Calculated properties

- ordered W0.5Mo0.5C (space group Pmm2, No. 25), boron at the carbon position (next to 4 Mo and 2 W), with 12.5% boron: DFT (PBEsol) DOS near E_F (about ±0.4 eV) 0.268 states/eV per atom
- Ta3WSi2 (space group C2), As substituting for Si (next to 2 Si and 8 Ta), 12.5% As: DFT (PBE) DOS near E_F (about ±0.4 eV) 0.644 states/eV per atom
- ordered HfSe0.75Te1.25 (space group P3m1, No. 156), antimony at the tellurium position (site 1 of 5), 1-in-15 replacement: PBE+D3(BJ) DOS near E_F (about ±0.4 eV) 0.286 states/eV per atom
- LiAlPI (space group R3m, No. 160), mercury at the lithium position, 1-in-7 replacement: PBE+D3 DOS near E_F (about ±0.4 eV) 0.198 states/eV per atom
- HfVN2 (space group P-6m2), neutral H interstitial, 32-atom cell: AM05 DOS near E_F (about ±0.4 eV) 0.595 states/eV per atom
- Pd7Ga3 (space group C2/m, No. 12): DFT (PBE) DOS near E_F (about ±0.4 eV) 0.336 states/eV per atom
- AgAl (space group Pm, No. 6), zinc at the silver position (site 3 of 4), 25% Zn doping, +1.5% biaxial strain in the (001) plane: DFT (PBEsol) (remark: doubtful: the k-mesh, or the interpolation on it, may be too coarse) DOS near E_F (about ±0.4 eV) 0.345 states/eV per atom
- LaPt3Si (space group Pm, No. 6): r2SCAN meta-GGA DOS near E_F (about ±0.4 eV) 0.480 states/eV per atom
- B2 ZrRu: optB88-vdW DOS near E_F (about ±0.4 eV) 0.343 states/eV per atom
- TiNbO4 (space group I-4m2, No. 119): AM05 (remark: doubtful) DOS near E_F (about ±0.4 eV) 0.534 states/eV per atom
- IrPt3Si4 (space group Pm, No. 6), indium at the silicon position (site 4 of 4), 1-in-16 replacement: r2SCAN meta-GGA DOS near E_F (about ±0.4 eV) 0.215 states/eV per atom
- Pd2Al3 (space group C2/m, No. 12), silver at the palladium position, doped at 1 in 12, biaxially strained by -1.5% in the (11-20) plane: revPBE DOS near E_F (about ±0.4 eV) 0.243 states/eV per atom